{"formula": "α-AlF3(01-12) at the pentacoordinated surface site", "case": "reaction Al* + 3 F* + 2 HNMe2(g) → Al vacancy + AlF(NMe2)2(g) + 2 HF(g) at a top Al atom (originally bonded to 5 F), periodic surface cell, 1.92 nm² in area", "xc": "RPBE//r2SCAN+rVV10", "remark": "r2SCAN+rVV10 missed its lab check on which materials etch", "overall reaction energy per atom removed [eV]": 5.34}